| Crystal | System | Theory | Remark | ¹⁷O QCC (C_Q) [MHz] | Asymmetry η_Q of the quadrupole coupling tensor |
|---|---|---|---|---|---|
| low-density amorphous InGaZnO₄ (4.75 g/cm³) | O atom (bonded to 2 In and 1 Ga; 3.63 Å from the defect) at an O vacancy (charge +2; the missing O was bonded to 2 In and 1 Zn; nearest metals In at 2.5 Å, Zn at 2.6 Å, In at 2.7 Å, Ga at 3.3 Å and Ga at 3.6 Å) | r²SCAN | such values missed their lab check; a learned potential made the glass; the structure isn't a minimum in HSE06; includes a lasting rearrangement of the glass | -5.81 | 0.51 |